According to AM05, CoNiO2 (P2/m) (+2.4% biaxial strain in the (100) plane) has a magnetization M of 0.00 μB/atom.
According to DFT-r2SCAN, Mo2Ta3N5 (R-3m, no. 166) (under an applied pressure of 20 GPa) (remark: doubtful) has a D(E) averaged from about 0.2 eV below to about 0.2 eV above E_F of 0.455 states/eV per atom.
At the PET-OMat-S (machine-learned potential) level, RuCo2NiSi8 (Cmmm, no. 65) shows a Hill-averaged shear modulus G_H of 43.81 GPa, a modulus of elasticity (Hill average) of 120.4 GPa, a Poisson's ratio (Hill) of 0.374, a longitudinal wave speed c_L in a polycrystal of 6.539 km s⁻¹, a transverse wave speed c_T in a polycrystalline solid of 2.929 km s⁻¹ and a Debye temperature from elastic constants of 412.0 K.
At the MS2 level, ZrNb2N3 (I4/mmm, no. 139) (remark: doubtful: it includes the strain energy of another functional's geometry) shows a formation enthalpy of -1.34 eV/atom.